DFT results

4H-SiC, hydrogen interstitial defect adjacent to vanadium substituting for silicon, 4H polytype, charge -2, spin 1, on the quasi-cubic site of Si, about Cs symmetry, nucleus: Si with 4 C at 1.83 to 1.93 Å and 1 H at 1.87 Å, 2.94 Å from the atom with the most spin, mean of 2 alike
functional: DD-PBE0 on HSE06 geometries
remark: the isotropic part lacks core polarization
isotropic HFCC of ²⁹Si: -19.5 MHz
anisotropic ²⁹Si hyperfine constant b (A∥ = a + 2b): -0.78 MHz